Simulation summary

At the MGGAC level, the (10-10) facet of AgSnCl3 (silver tin chloride) in R-3 (4.1 Å film) shows a calculated smallest direct gap of 3.870 eV.

According to hybrid DFT (HSE06), the (100) facet of PbTi2O5 (lead titanium oxide) in Pmmn (7.4 Å film) has a calculated smallest direct gap of 4.390 eV.

According to HISS, the (001) surface of Rh2MoO6 in P42/mnm (9.0 Å film) (remark: doubtful) has a calculated smallest direct gap of 1.167 eV.

At the HSE06+D3 level, a nanosheet of ZrTeS4 in P2/m (1 layer) shows a calculated smallest direct gap of 1.836 eV.

According to hybrid DFT (HSE06), the (11-20) facet of Lu2Te3 (lutetium telluride) in R-3 (3.7 Å film) has a calculated smallest direct gap of 1.754 eV.

At the HISS level, the (001) facet of AlP (aluminum phosphide) in P4_2/mnm (11.7 Å film) shows a calculated smallest direct gap of 2.935 eV. When bulk AlP (cubic, F-43m) is measured, the smallest direct gap is 3.6 eV (4.2 K, at Γ point).

At the HISS+SOC level, the (001) facet of Cs2PdH2 (cesium palladium hydride) in Pnnm (8.1 Å film) shows a calculated smallest direct gap of 2.313 eV.

At the r2SCAN+D3(BJ)-ATM level, AcOBr in P4/nmm shows a calculated smallest direct gap of 4.675 eV.

According to DFT (r2SCAN), the (001) surface of SrCuO4 in P-1 (6.1 Å film) (remark: doubtful: the gap is so narrow that the bands may be crossed or inverted) has a calculated smallest direct gap of 0.052 eV.

According to hybrid DFT (HSE06), a (010)-oriented CaHOF surface in Pmn2_1 (11.1 Å film) has a calculated smallest direct gap of 6.637 eV.

At the DFT (PBEsol) level, the (100) surface of BaSnNb2O8 in C2/m (4.5 Å film) shows a calculated smallest direct gap of 1.807 eV.

According to DFT (PBEsol), a (11-20)-oriented MgCdSSe surface in P3m1 (6.3 Å film) has a calculated smallest direct gap of 2.393 eV.

At the OFR2 level, Ga3Al2P2Sb3 in Cm shows a calculated smallest direct gap of 0.827 eV.

According to r2SCAN-L, a (11-20)-oriented Na5HCl4 surface in R-3m (7.8 Å film) has a calculated smallest direct gap of 3.670 eV.

At the r2SCAN+D3(BJ)-ATM level, a (100)-oriented BiSO surface in I4/mmm (3.9 Å film) shows a calculated smallest direct gap of 2.073 eV.

At the OFR2 level, TaAsO5 in P4/n shows a calculated smallest direct gap of 4.117 eV.

At the vdW-DF-C09 level, Ba2PI in R-3m shows a calculated smallest direct gap of 1.603 eV.

At the HSE06+D3 level, a nanosheet of WSTe in Pm (2 layers) shows a calculated smallest direct gap of 1.744 eV.

According to HSEsol, a (100)-oriented In2BSb3 surface in I-4m2 (4.2 Å film) has a calculated smallest direct gap of 0.600 eV.

At the hybrid DFT (HSE06) level, the (001) facet of RbO3 (rubidium oxide) in P2_1/c (3.7 Å film) shows a calculated smallest direct gap of 0.518 eV.

According to HISS, CsHgInCl6 (cesium mercury indium chloride) in P312 has a calculated smallest direct gap of 4.805 eV.

At the DFT (PBEsol) level, a (001)-oriented monazite-type SrSeO4 surface (6.9 Å film) shows a calculated smallest direct gap of 3.779 eV.

At the WC level, ordered In0.6Ga0.4P in Imm2 shows a calculated smallest direct gap of 0.766 eV.

At the HSE12s level, the (110) surface of zinc-blende InP in F-43m (14.5 Å film) shows a calculated smallest direct gap of 1.753 eV. When bulk InP (F-43m) is measured, the band gap is 1.35 eV (300 K).

According to DFT (PBEsol), a (111)-oriented vacancy-ordered double perovskite Cs2TeBr6 surface (18.8 Å film) has a calculated smallest direct gap of 2.082 eV.

At the hybrid DFT (HSE06) level, a nanosheet of TaGaOCl4 in C2 (3 layers) shows a calculated smallest direct gap of 3.071 eV and a hole mass (harmonic mean over directions) of 0.675 m_e.

At the hybrid DFT (HSE06) level, RaAgPoF in P4/nmm shows a calculated smallest direct gap of 1.305 eV.

According to HISS, a (100)-oriented In2Ga3P4As surface in Imm2 (6.0 Å film) has a calculated smallest direct gap of 1.612 eV.

According to hybrid DFT (HSE06), a (110)-oriented Sc3BC3 surface in P4/mmm (4.7 Å film) has a calculated smallest direct gap of 0.523 eV.

According to HISS, a (001)-oriented Ag2SeO4 surface in Fddd (9.4 Å film) has a calculated smallest direct gap of 3.541 eV.

At the DFT (PBEsol) level, the (11-20) surface of In3Ga2PSb4 in R3m (4.4 Å film) shows a calculated smallest direct gap of 1.377 eV.

According to r2SCAN+SOC, the (11-20) facet of CaAg2S2 (calcium silver sulfide) in P-3m1 (6.2 Å film) has a calculated smallest direct gap of 1.405 eV.